Calculated properties

Formula; System; Theory; Remark; Quadrupole coupling C_Q of ⁷¹Ga [MHz]; Field-gradient asymmetry η
am-InGaZnO₄; Ga atom (bonded to 5 O at 1.88 to 1.97 Å), no defects, quench #7; r2SCAN; "such values missed their lab check; a learned potential made the glass"; 15.4; 0.13